crystal  case  theory  remark  result
an O vacancy with added H near the interface of amorphous Al2O3 on amorphous InGaZn4O7  2.2 Å into the amorphous InGaZn4O7 from interface 1  DFT-HSE06  one site in one model; a metastable level; the passivant doesn't stay bonded at the defect; this method missed its lab check  +2/+1 trap level above the valence band edge of amorphous InGaZn4O7 1.45 eV
Zn vacancy with added 2 H near the interface of amorphous HfO2 on amorphous InGaZn4O7  at a depth of 2.2 Å in amorphous InGaZn4O7 from interface 1  DFT-HSE06  one site in one model; a metastable level; the passivant doesn't stay bonded at the defect; the defect moves or rebonds away from this site; includes a wider rearrangement of the stack; this method missed its lab check  +2/0 trap level above the valence band edge of amorphous InGaZn4O7 1.46 eV